Computed values

V_O near the SiO2/4H-SiC interface, polar (0001) and (000-1) faces, 5.2 Å into the amorphous SiO2 from interface 1, the Si face, (0001), of 4H-SiC against SiO2, total charge 0, reaction: Si-Si + H2O → Si-OH + H-Si
functional: r²SCAN
remark: one path at one site in one model; only H's modes are counted, with one too many at the saddle; not checked against measurements
zero-point correction to the forward barrier (with hydrogen): -0.116 eV
zero-point correction to the forward barrier (with deuterium): -0.082 eV
zero-point correction to the reverse barrier (with hydrogen): -0.046 eV
zero-point correction to the reverse barrier (with deuterium): -0.032 eV
zero-point correction to the reaction energy (with hydrogen): -0.070 eV
zero-point correction to the reaction energy (with deuterium): -0.050 eV

missing O atom near the interface of amorphous SiO2 with amorphous InGaZnO4, atomistic model 2, 0.5 Å into the amorphous SiO2 from interface 2, total charge +2, reaction: H in the O vacancy + H on a nearby anion → the vacancy + H2
functional: r²SCAN
remark: one path at one site in one model; the reactants have a lower arrangement; only H's modes are counted; not checked against measurements
zero-point correction to the forward barrier (with hydrogen): -0.120 eV
zero-point correction to the forward barrier (with deuterium): -0.085 eV
zero-point correction to the reverse barrier (with hydrogen): 0.035 eV
zero-point correction to the reverse barrier (with deuterium): 0.025 eV
zero-point correction to the reaction energy (with hydrogen): -0.155 eV
zero-point correction to the reaction energy (with deuterium): -0.109 eV

Si dangling bond (backed by three Si) near the interface of HfO2/SiO2 on Si(001) (model 2), 0.6 Å into the Si from interface 1, the upper (001) face of Si against SiO2, total charge 0, reaction: Si• + H2 → Si-H + H
functional: r²SCAN
remark: one path at one site in one model; the end is hardly a minimum; the products have a lower arrangement; only H's modes are counted; the same calculation in HSE06 missed its lab check
zero-point correction to the forward barrier (with hydrogen): -0.120 eV
zero-point correction to the forward barrier (with deuterium): -0.085 eV
zero-point correction to the reverse barrier (with hydrogen): -0.018 eV
zero-point correction to the reverse barrier (with deuterium): -0.013 eV
zero-point correction to the reaction energy (with hydrogen): -0.103 eV
zero-point correction to the reaction energy (with deuterium): -0.073 eV